First-principles data

r²SCAN with hybrid band edges run on 1L-MoS2–a-Ti0.8Si0.2O2 interface (remark: a learned potential made the glass; this method failed its lab check) finished: electron barrier = 0.89 eV
r²SCAN+rVV10 with HSE06 band edges run on P4/nmm PbClF(001) on R-3m LiCoO2(10-14) (remark: this method missed its lab check) finished: conduction offset (film less substrate) = -1.87 eV